Simulation summary

According to GGA-PBEsol, PdNiPt4Cr2 in #139 has an enthalpy of mixing ΔH_mix from the P4/mmm end members CrPt2Ni and CrPt2Pd of 14.10 meV per atom, a ν (Hill average) of 0.298, a longitudinal sound velocity vl (polycrystalline) of 4.981 km s⁻¹, an aggregate shear-wave velocity VS of 2.672 km s⁻¹ and a Debye temperature from elastic wave velocities of 370.4 K.